Computed values

formula  symmetry  case  functional  remark  result  lab value
Cu6SnGe  Pmm2, No. 25  uniaxial strain ∥ [001]: +3%  DFT-PBE  -  length of lattice vector a 4.252 angstrom; unit-cell edge length b 5.457 angstrom; c-axis length 4.809 angstrom; crystal density 8.520 g cm⁻³; average nearest-neighbor distance ⟨d_NN⟩ 2.623 angstrom; shortest Cu nearest-neighbour distance 2.593 angstrom  -
BaSrZr2O6  Amm2, No. 38  +2% (001) biaxial strain  DFT-PBEsol  -  average volume per atom 15 Å³ per atom  -
K5CuSe3  P-62m, No. 189  +1.5% (0001) biaxial strain  DFT-PBEsol  -  calculated band gap 0.6 eV  -
Pb2TiSnO6  Pmm2, No. 25  -  SevenNet-0 (machine-learned potential)  without LO-TO splitting  highest phonon wavenumber at q = 0 (without LO–TO splitting) 682 1/cm  -
Li4CoZnIn2  R3m, No. 160  -  WC  -  density of states within about 0.2 eV of the Fermi energy 0.454 states/eV per atom  -
TiNbSi2  Pmmm  -  SCAN  -  average volume per atom 15 Å³ per atom  -
ZrTiSi4  Pmmn, No. 59  +1% (010) biaxial strain  TPSS  -  density of states within about 0.4 eV of the Fermi energy 0.278 states/eV per atom  -
In3PAs2  Pmm2  +2% biaxial strain in the (001) plane  DFT (r2SCAN)  -  E_strain 5.499 meV atom⁻¹; average in-plane stress (σ_xx + σ_yy)/2 (tensile > 0) 1.567 GPa  -
PbV2O6  Pnma  +3.6% shear strain between [001] and [010]  PET-OMat-S (machine-learned potential)  -  E_strain 2.267 meV atom⁻¹; τ_shear 1.472 GPa  -
MnCoNi6  P4/mmm, No. 123  -1.6% (001) biaxial strain  DFT-PBEsol  -  strain component in the direction normal to (001) 1.766 %  -
LaBi2FeO6  R3, No. 146  -  PET-OMat-S (machine-learned potential)  -  elastic tensor component C11 137.0 GPa; elastic tensor component C12 114.6 GPa; elastic tensor component C13 50.36 GPa; elastic tensor component C33 99.17 GPa; elastic tensor component C44 23.91 GPa  -
anatase TiO2  I41/amd, No. 141  under 4 GPa  DFT-PBE  -  lowest Γ-point phonon frequency excluding acoustic modes (imaginary reported as negative) 132.9 1/cm; average ε_∞ 6.691; long-wavelength index of refraction (isotropic average) 2.587; signed birefringence (n_ε − n_ω) -0.115  TiO2 (anatase, I41/amd) at ambient pressure: electronic permittivity 6.25 (at 600 nm), refractive index 2.5 (visible light, approximate average value), size of the birefringence 0.07 (single crystal, at 589 nm)